Calculated properties

We ran PBEsol + Boltzmann transport with a constant mean free path on InAu3 (Pmmn) (r2SCAN structure, axes a < c < b) (remark: the same calculation in r2SCAN missed its lab check; the mean Hall coefficient's sign depends on the scattering that is assumed) and found that its 295 K ordinary Hall coeff. (low field, B along a, − for electrons, + for holes) is -0.270 ×10⁻¹⁰ m³/C, its ordinary low-field Hall coefficient RH for B ∥ b at 295 K (negative for electrons) is 1.01 ×10⁻¹⁰ m³/C, its RH (ordinary, B → 0, B ∥ c, T = 295 K, negative if electron-like) is 0.558 ×10⁻¹⁰ m³/C and its orientation-averaged normal Hall coefficient at 295 K (low field, negative for n-type conduction) is 0.432 ×10⁻¹⁰ m³/C.
When the Ba2TiO4 member of the Ruddlesden-Popper homologous series ((001) film at +2% biaxial strain, space group Cmcm, the ideal Ruddlesden-Popper cell's axes a ≤ b) is calculated with PBEsol on r²SCAN+rVV10 geometries (remark: this method missed its lab check), the high-frequency dielectric constant along a is 4.95, the ε∞ along b is 4.95 and the ε^∞_cc is 4.97.
We ran HSE06 on r²SCAN geometries on a Ga atom (bonded to 4 O; to 5 O without the defect; 3.48 Å from the defect) at an O vacancy (charge +2; the missing O was bonded to 1 In, 1 Ga and 1 Zn; nearest metals Ga at 2.1 Å, Zn at 2.1 Å, In at 2.5 Å, Ga at 3.0 Å and Zn at 3.4 Å) in amorphous InGaZnO4 (remark: such values missed their lab check; a learned potential made the glass) and found that its ⁷¹Ga quadrupolar coupling constant C_Q is 29.1 MHz.
We ran B2GP-PLYP-D3(BJ)//ωB97X-D3(BJ) on the gas-phase dissociative electron attachment e⁻ + ZrCl3(OEt) → ZrCl2(OEt)⁻ + Cl (remark: not checked against measurements) and found that its thermochemical reaction threshold ΔE(0 K) is 4.14 eV.
We ran LDA on P21/c Hf0.5Zr0.5O2 co-doped with 6.25% Y and 3.12% Ti on the cation sublattice, charge-compensated by vacancies on 1.56% of O sites (stress-free, one quasi-random Zr15Hf14Y2TiO63 cell) (remark: not checked against measurements) and found that its shortest edge length of the pseudo-cubic unit cell is 5.094 Å, its bpc (apc ≤ bpc ≤ cpc) is 5.163 Å and its long-axis lattice parameter of the pseudocubic cell is 5.233 Å.
We ran ωB97M-V//ωB97X-D3(BJ) on the reaction CH2SH(g) + e⁻ → HSCH(g) + H⁻(g) (parent molecule: sulfanylmethyl radical) (remark: not checked against measurements) and found that its thermochemical reaction threshold ΔE(0 K) is 2.95 eV.
We ran HSE06 (relaxed in HSE06) on Cl_O in amorphous In-Ga-Zn-O (In:Ga:Zn = 2:1:2) (at an O site originally bonded to Zn at 1.98 Å, In at 2.08 Å, In at 2.09 Å) (remark: a learned potential made the glass; not checked against measurements; one site in one model) and found that its energy of the oxygen vacancy filling reaction with half a molecule of Cl2 (defect charge 0 unfilled and +1 filled, Fermi level at the conduction band minimum, negative if favoured) is -1.83 eV and its energy of the oxygen vacancy filling reaction with half a molecule of Cl2 (defect charge +2 unfilled and +1 filled, Fermi level at the conduction band minimum, negative if favoured) is -1.74 eV.
We ran scalar-relativistic r²SCAN on an isolated pair of neutral Zn and Xe atoms (lowest electronic state found, relative to the separate atoms) (remark: not checked against measurements) and found that its energy relative to the separated atoms at R = 3.5 Å is 0.057 eV and its energy relative to the separated atoms at R = 3.75 Å is 0.020 eV.
When a pair of substitutional In and Pd atoms on the Ag sublattice of silver (Fm-3m) (108-site supercell, 2.79 Å apart, on lattice sites 2.90 Å apart, sharing 4 host neighbours) is calculated with r²SCAN, the minimum Pd-Ag distance is 2.89 Å and the off-center displacement of Pd is 0.03 Å.
We ran optB88-vdW//rev-vdW-DF2 on CCHCHCCHCO adsorbed on the Ir(111) surface (remark: the same calculation in rev-vdW-DF2 missed its lab check) and found that its energy of formation from CH4(g), H2O(g) and H2(g) is 6.30 eV.
We ran r²SCAN on HSE06 geometries on a vacancy of O next to interstitial H in Si2N2O (Cmc21) (charge -2, spin 1/2, about C1 symmetry, nucleus: H with 1 Si at 1.56 Å, part of the defect, 1.56 Å from the atom with the most spin) and found that its isotropic component of the ¹H hyperfine tensor is -18.9 MHz, its ¹H anisotropic hyperfine constant b (A∥ = a + 2b) is -3.59 MHz and its Voronoi atomic spin population ρ is 0.042 electrons.
We ran r²SCAN on antipolar orthorhombic (Pbca) ZrO2 with La on 12.5% of the cation sites and compensating vacancies on 3.12% of the O sites, with the dopants filling adjacent cation planes in turn, normal to the polar phase's a axis (stress-free, Zr28La4O62 cell) (remark: not checked against measurements) and found that its shortest edge length of the pseudo-cubic unit cell is 5.116 Å, its bpc (apc ≤ bpc ≤ cpc) is 5.174 Å and its long-axis lattice parameter of the pseudocubic cell is 5.342 Å.
We ran r²SCAN ΔSCF on r²SCAN+rVV10 geometries on an N atom (in C6H17HfN2O; bonded to 2 C and Hf, and to Hf of the surface) of the adsorbed product of the step O-Hf(NEtMe)3* + H2O → O-Hf(NEtMe)2(OH)* + HNEtMe (earlier: Hf(NEtMe)4 binds at O-H and loses NEtMe as HNEtMe) on (-111)-oriented monoclinic HfO2 after surface hydroxylation (2.3 × 10¹⁴ terminal and 2.3 × 10¹⁴ bridging OH groups/cm²) (coverage 0.76 per nm²) (remark: its lab check passed, but had no case like this; the product may have lower forms) and found that its BE(N 1s) relative to E_vac of the surface prior to adsorption (single-line experimental calibration) is 403.03 eV.
When the tetragonal (P42/nmc) phase of Hf0.5Zr0.5O2 doped with Y on 18.8% of cation sites, with 4.69% of the O sites vacant for charge compensation (stress-free, one quasi-random Hf13Zr13Y6O61 cell) is calculated with r²SCAN+rVV10 (remark: the tetragonal cell is distorted, and is tetragonal only on average; nearer to cubic than to tetragonal), the average Bader charge of Y is 2.26 e, the average Bader charge of Hf is 2.73 e, the average Bader charge of Zr is 2.69 e and the average Bader charge of O is -1.38 e.
We ran r²SCAN+rVV10 on rev-vdW-DF2 geometries on an ordered monolayer of the silanetriol C11H24O3Si (O-H* + R-Si(OH)3 → O-Si(OH)2R* + H2O, R = undec-10-enyl) on α-cristobalite SiO2(101) with 4.9 single silanols per nm² (2.45 molecules per nm², 1 per cell) (remark: not checked against measurements; the silanes aren't cross-linked) and found that its ΔE_rxn per molecule (vs uncoated surface + gas, negative if favourable) is -1.55 eV.
When the gas-phase dissociative ionization e⁻ + CF2Br → CFBr⁺ + F + 2 e⁻ is calculated with B2GP-PLYP-D3(BJ)//ωB97X-D3(BJ) (remark: not checked against measurements), the thermochemical reaction threshold ΔE(0 K) is 13.76 eV.
When interstitial nitrogen (N(i)) diffusion in C54 titanium disilicide (Fddd) (path: the lowest for long-range travel along one line) is calculated with r²SCAN (remark: a rival form or path lies close; not checked against measurements), the volume of migration, defined as +∂Em/∂p is -0.3 Å3, the slope of migration energy vs. tensile biaxial strain in the (001) plane is -41 meV/% and the slope of the hopping barrier versus tensile strain for uniaxial loading along [100] is -37 meV/%.
When the reactant complex of the gas-phase abstraction Ti(N(CH3)2)3Cp + H → Ti(CH3NCH2)(N(CH3)2)2Cp + H2 (doublet) is calculated with ωB97X-D3(BJ), the ΔS with respect to the free reactants at 298 K and 1 bar is -70.0 J/(mol K), the overall charge on the first reactant's atoms by Hirshfeld (stockholder) partitioning is -0.02 e and the net spin population on the first reactant fragment is 0.03.
We ran PBEsol on the tetragonal (P42/nmc) phase of ZrO2 doped with Sc on 6.25% of cation sites, with 1.56% of the O sites vacant for charge compensation (clamped to the polar phase's (111) plane at -1% biaxial strain, in its own lowest orientation, one quasi-random Zr30Sc2O63 cell) (remark: not checked against measurements) and found that its average ion-clamped dielectric constant ε∞ is 5.54.
When a surface Al atom (bonded to 3 N, and to C of the adsorbate; 0.1 Å below the adsorbate-free surface's top heavy atom) beside intact adsorbed MgCp2 on clean (10-10) surface of AlN (coverage 1.08 per nm²) is calculated with HSE06 ΔSCF on r²SCAN+rVV10 geometries (remark: its lab check passed, but had no case like this; partly dissociated, with a bond stretched by over 18%; its calibration, in a metal, may not carry over), the BE(Al 2p3/2) relative to E_vac of the surface prior to adsorption (single-line experimental calibration) is 78.28 eV.
We ran r²SCAN+rVV10 on monoclinic (P21/c) HfO2 with N on 1.56% of the anion sites and F on 1.56% of the anion sites (stress-free, Hf32O62NF cell) (remark: not checked against measurements) and found that its average ion-clamped dielectric constant ε∞ is 4.59.
We ran PBEsol on Al,F-codoped polar orthorhombic Hf0.5Zr0.5O2 (Pca2₁) with Al on 12.5% of cation sites and F on 6.25% of anion sites (stress-free, one quasi-random Hf14Zr14Al4O60F4 cell, uniform polarization reversal with oxygen crossing the cation planes, through Pbcm) (remark: not checked against measurements; a more distorted form of the stress-free polar phase is lower) and found that its polarisation switching barrier is 148.3 meV per formula unit, its E_reversed − E_initial (dopants fixed in place) is 16.5 meV per formula unit and its Psp (half the switching charge along c) is 79.5 μC/cm².
We ran TASK on H_i in the interfacial region of GeO2 on Ge(001) (6.3 Å into the Ge from interface 1, bonded to 2 Ge at charge +1, bonded to 1 Ge at charge -1) (remark: one site in one model; a metastable level in HSE06; the same calculation in HSE06 missed its lab check) and found that its thermodynamic charge-state transition energy (+1/0) from the top of the germanium valence band is 0.52 eV.
When a Sn atom (bonded to 6 O at 2.05 to 2.08 Å; 6.5 Å into the rutile SnO2 from the interface) in a stack of amorphous SiO2 on rutile SnO2(101) is calculated with HSE06 (remark: one small model of the interface), the q_IAO(Sn) in the ground state is 1.77 e.